Calculated properties

| Crystal | Space group | Case | Method | Remark | Result |
|---|---|---|---|---|---|
| GaN | P63mc, hexagonal | ordered alloy with Al substituting for 1 of 6 Ga atoms, wurtzite structure, neutral Ga5AlN6 cell of symmetry P31m, in tension along [0001], other stresses relaxed | RPBE | - | σ_true (tension, ε = 1%) 3.14 GPa; σ_true (tension, ε = 2.5%) 7.81 GPa; σ_true (tension, ε = 5%) 15.0 GPa; σ_true (tension, ε = 7.5%) 21.2 GPa; σ_true (tension, ε = 10%) 25.7 GPa; σ_true (tension, ε = 12.5%) 27.5 GPa |
| Br adsorbed on clean Cu(110), coverage 5.6 nm⁻² | - | 0.72 nm² cell | r²SCAN+rVV10 | - | Bader charge state (average net charge) of newly added Br attached to 2 Cu -0.42 e; mean Br-Cu bond length for added bromine bonded to 2 Cu 2.349 Å |
| free-standing (0001) film of 4 cation layers cut from hexagonal (P-3m1) La2O3 | - | indexed on a 3.9 × 3.9 × 6.1 Å cell, 2×2 cell, with 7 H2O taken up on each face per 53 Å² cell | r²SCAN+rVV10 | this method missed its lab check; the film left that phase as it relaxed, and what it became depends on the search; the phase may yet survive in DFT | mean H2O uptake energy per molecule, relative to the adsorbate-free film (negative if downhill) -1.199 eV |
| (Y, Ta) co-doped monoclinic Hf0.5Zr0.5O2 (P21/c) with 6.25% Y and 6.25% Ta on the cation sites | - | clamped to the polar phase's (001) plane at +2% biaxial strain, in its own lowest orientation, one quasi-random Hf14Zr14Y2Ta2O64 cell | r²SCAN | not checked against measurements | direction-averaged clamped-strain static permittivity 19.4; clamped out-of-plane static permittivity, with the long and twofold axes both in the film plane 22.1; ε∞ (mean) 4.69; lowest principal static dielectric constant at constant strain 16.2; intermediate principal value of the clamped static dielectric tensor 19.9; maximum principal static dielectric constant, strain-clamped 22.2 |